Calculated properties

crystal & symmetry & case & measured & method & remark & result \\
\hline
Sn2SSe & Pmn21 & - & - & PBE & - & volume 27.0 Å³/atom \\
MnSe & R-3m & neutral Mn interstitial, 28-atom cell & - & PBEsol+U & - & net spin moment of the cell 3 μB; largest spin moment on one atom 4.504 μB \\
SnSiO$_{4}$ & Cmmm & (0 1 0)-oriented surface, 9.6 Å thick film & - & PW91 & - & electron affinity 5.53 eV \\
aluminum nitride & - & (11-20)-oriented surface, 4.7 Å thick film & AlN (P63mc): electron affinity = 1.9 eV & r2SCAN+D4 & - & electron affinity 2.91 eV \\
BiAu$_{2}$Ag$_{3}$ & R32 & - & - & LDA & - & formation energy 0.07 eV/atom \\
IrTi$_{2}$ZrHf$_{4}$Si$_{8}$ & Pm & - & - & optB88-vdW & doubtful: it includes the strain energy of another functional's geometry & energy of mixing from Hf4Ti3IrSi8 and Hf4Zr3IrSi8 in the Pm structure 0.576 meV/atom \\
Pd$_{2}$SbHg & Fm-3m & neutral Pd on the Hg site, calculated in a cell of 32 atoms & - & r2SCAN & doubtful & density of states within about 0.4 eV of the Fermi level 0.339 states/eV per atom \\
C15 Al$_{2}$Ca & Fd-3m & neutral interstitial C atom, Al-rich limit, 24-atom supercell & - & rSCAN & doubtful: it includes the strain energy of another functional's geometry & formation energy 1.44 eV \\
Al$_{5}$Cu$_{3}$Ir & Imm2 & (0 1 0)-oriented surface, 19.5 Å thick film & - & PBEsol & - & computed band gap 0.00 eV \\
Si$_{3}$GeSn$_{2}$ & Imm2 & (1 0 0)-oriented surface, 4.1 Å film with H-terminated surfaces & - & LDA & doubtful: it includes the strain energy of another functional's geometry & surface energy relative to the bulk and H2 molecules 0.064 J/m² \\
GaIn$_{3}$Se$_{4}$ & Pm & - & - & PET-OMat-S+D3(BJ) (machine-learned potential) & - & formation energy -0.49 eV/atom \\
ReMoS$_{2}$Te$_{2}$ & Imm2 & (1 1 0)-oriented surface, 5.0 Å thick film & - & PBEsol & - & mean distance to the nearest neighbour 2.450 Å; distance between the film's outermost nuclei 3.724 Å; shortest distance between two atoms 2.298 Å \\
BiYTe$_{3}$ & R3m & two-dimensional structure, 2-layer-thick film & - & HSE06@PBE & doubtful & electron affinity 5.49 eV \\
Bi3SbSeSTe4 & - & neutral Sb-on-Bi antisite (next to 1 Se and 5 Te) in a sheet, 20-atom cell & - & LDA & doubtful & ionization energy 5.32 eV \\
MoHfN$_{2}$ & P-6m2 & - & - & PBEsol & - & lattice constant a 2.975 Å; lattice constant c 5.503 Å; density 11.91 g/cm³; mean distance to the nearest neighbour 2.179 Å; shortest distance between two atoms 2.156 Å \\
ZnCoAsBr & R3m & (11-20)-oriented surface, 7.0 Å thick film & - & RPBE & - & work function 4.28 eV \\